Calculated properties

With r²SCAN, we obtain for AgCuNiSn (space group F-43m) a heat of formation of 0.05 eV per atom. Calculations on vacancy-ordered double perovskite cesium zirconium chloride with GGA-PBEsol yield a heat of formation of -2.09 eV per atom. Experimentally, it has a formation enthalpy of -1992 kJ/mol (298 K). Calculations on ZrNb2Ga9 (space group C2/m) with GGA-PBEsol yield a heat of formation of -0.44 eV per atom. Calculations on WVSi4 (space group Cmmm) with r²SCAN yield a heat of formation of -0.35 eV per atom. Calculations on Ga3P2As (space group P3m1) with MACE-MPA-0 (machine-learned potential) yield a heat of formation of -0.40 eV per atom. With MACE-MPA-0 (machine-learned potential), we obtain for NaNO2 (space group Imm2) a heat of formation of -1.03 eV per atom. In the lab, it shows a formation enthalpy of -358.7 kJ/mol (298 K). With SevenNet-0 (machine-learned potential), we obtain for InAgSeS (space group I212121) a heat of formation of -0.43 eV per atom. Calculations on CoNi2Cu3 (space group P3m1) with LDA (remark: doubtful: it includes the strain energy of another functional's geometry) yield a heat of formation of 0.04 eV per atom.